## gaseous Zr(SiH3)(NMe2)3, name: tris(dimethylamido)(silyl)zirconium
binary-encounter-Bethe (BEB) theory on Hartree-Fock orbitals with an ωB97M-V threshold results
remark: not checked against measurements
peak total electron-impact ionization cross section: 31.7 Å²
electron energy at the peak of the ionization cross section: 72 eV

## the gas-phase abstraction Ti(CH3)Cl3 + CH3 → Ti(CH2)Cl3 + CH4
ωB97X-D3(BJ) results
reaction entropy at 298 K and 1 bar: 17.6 J/(mol K)
zero-point contribution to the reaction enthalpy: 5.5 kJ/mol

## HfSiO4 (I41/amd), N on O's site next to N on O's site, charge -1, spin 1/2, about C1 symmetry, nucleus: Hf with 7 O at 2.11 to 2.29 Å and 1 N at 2.14 Å, 2.14 Å from the atom with the most spin
r2SCAN on HSE06 geometries results
remark: this charge is never the stable one; the isotropic part lacks core polarization
isotropic ¹⁷⁷Hf hyperfine coupling a: -23.4 MHz
axial ¹⁷⁷Hf hyperfine coupling b (A∥ = a + 2b): 1.00 MHz

## fourth intermediate in the aqueous cleavage of the Si-N bond of Si(NH2)2F-N(SiH3)2 (a cluster model of silicon nitride) by water (helped by NH3), 3 further explicit waters, etchant at 1 mol/L, associative path; at this point: adduct
B3LYP-D4/C-PCM results
Si-N distance (bond to the leaving group): 1.746 Å
Si-O distance (new bond): 1.631 Å
angle between the new bond and the bond to the leaving group: 118 degrees

## surface formed by adsorbing 28.3 O per nm² on clean NiSi(010) (Miller indices in the Pnma cell whose shortest axis is b), surface area of 1.13 nm² per cell
r2SCAN+rVV10 results
remark: a rebuilt layer, which a real surface needn't reach; from a provisional projection; r2SCAN+rVV10's magnetism here may be an artefact; the starting surface has a lower form
mean O-Si ICOHP (added O bonded to 2 Si): -8.91 eV
mean O-Si bond order ICOBI (added O bonded to 2 Si): 0.76

## silanol-terminated SiO$_{2}$(101) in the α-cristobalite structure, α$_{OH}$ = 4.9 OH/nm² (single silanols only), reaction O-Zr(NEtMe)3* + O3 → O-Zr(NEtMe)2(NMeCHMe-OOOH)* (oxidant's insertion; following O-H* + Zr(NEtMe)4 → O-Zr(NEtMe)3* + HNEtMe; the grafted Zr is bonded to one O and one OH of the surface), A = 1.63 nm² per surface cell
rev-vdW-DF2//r2SCAN+rVV10 results
remark: not checked against measurements
reaction energy (from the separated reactants to the product): -2.14 eV

## N diffusion along the coincidence interface of Ir(111) with N-terminated WC-type TaN(0001), 16:13 surface unit cells, twist angle 13.9°, in-plane strain in TaN of 2.7% and 2.7%
DFT-PBEsol results
remark: the same calculation in r2SCAN missed its lab check; an idealized interface; some host atoms leave their sites in the lowest form
activation energy including any defect formation (along [-101]): 1.19 eV
activation energy including any defect formation (along [1-21]): 1.19 eV
activation energy in the easiest direction minus the bulk's: -0.92 eV
activation energy in the easiest direction minus the bulk's, plus the segregation energy: -2.58 eV

## Bi at the [-111] Σ13 (431) symmetric tilt grain boundary in bcc Mo, Γ = 1/1.01 atoms/nm²
RPBE results
remark: the same calculation in r2SCAN missed its lab check
segregation energy from a substitutional site in bulk Mo (negative if bound) (most stable site): -1.33 eV

## clean (010) face of beta-Ga$_{2}$O$_{3}$, etch step CHF3(g) → CF2 (near the surface, with no covalent bond to it) + F (on 2 Ga) + H (on 1 O) (CHF3 breaking its C-F bond), simulation cell of 1.37 nm²
transition-state theory on RPBE//r2SCAN+rVV10 results
remark: not checked against measurements; other bonds change too; the surface is metastable, as it has a lower form
log10 of the rate of crossing the barrier in s⁻¹ (from the gas at 1 Torr, per free site, 25 °C): -11.1
log10 of the rate of crossing the barrier in s⁻¹ (from the gas at 1 Torr, per free site, 250 °C): -5.6
log10 of the rate of crossing the barrier in s⁻¹ (from the gas at 1 Torr, per free site, 600 °C): -2.4

## wurtzite GaN (P6$_{3}$mc, hexagonal), vacancy-indium pair (Vac$_{Ga}$–In$_{Ga}$), charge 0, spin 3/2, about Cs symmetry, nucleus: Ga with 4 N at 1.93 to 1.94 Å, 3.91 Å from the atom with the most spin, mean of 2 alike
PBEsol on HSE06 geometries results
remark: the isotropic part lacks core polarization
isotropic ⁶⁹Ga hyperfine coupling a: -27.1 MHz
axial ⁶⁹Ga hyperfine coupling b (A∥ = a + 2b): 1.26 MHz

## (001)-oriented polar orthorhombic ZrO$_{2}$ (space group Pca2_1) between short-circuited titanium-terminated TiN(111) electrodes, 8 cation planes thick, rock-salt TiN strained to fit the film, abrupt single-domain model, polarization counted from cubic fluorite, with 1/2 F added for each outermost cation at its top interface, polarized toward the top interface
RPBE on r2SCAN+rVV10 geometries results
remark: not checked against measurements; includes any change in the interface's reconstruction
energy change from the stoichiometric interface (relative to F2 at 0 K, uncorrected): -4.30 eV per F added

## CuBe intermetallic (Pm-3m, cubic), fully relaxed (110)[1-11] shear deformation
DFT-PBEsol results
remark: the same calculation in r2SCAN missed its lab check
ideal shear strength (first peak of the true stress): 5.69 GPa